DFT results

Calculations on a (112̄0) slab of BeGeAs₂ [R3m] (9.7-Å-thick slab) with GGA-PBE yield an average distance from each atom to its closest neighbor of 2.295 Å, a separation of the film's two opposite outermost atomic planes of 8.178 Å and a closest atom–atom distance of 2.178 Å.

With GGA-PBEsol, we obtain for a (100) slab of TaW [Cmmm] (6.4-Å-thick slab) an average distance from each atom to its closest neighbor of 2.644 Å, a separation of the film's two opposite outermost atomic planes of 4.700 Å and a closest atom–atom distance of 2.628 Å.